Simulation summary

Pd3PtSe8 in R-3
functional: GGA-PBEsol
formation energy from the elements: -0.3 eV/atom

ordered CdS0.5Se0.5 (11-20) surface in R-3m, no. 166, 7.9 Å film
functional: GGA-PBEsol
ionization potential: 5.3 eV